Simulation summary

clean TiSi₂(001) with the C54 structure, reaction Ru(EtCp)(NC4H4) → C11H12NRu* + H* (by C-H scission; Ru(EtCp)(NC4H4) = (ethylcyclopentadienyl)(pyrrolyl)ruthenium), slab cell with a surface area of 1.57 nm²
functional: r²SCAN+rVV10
remark: this method missed its lab check on barriers; the slab has a lower form
transition-state energy (relative to the separated reactants): -3.39 eV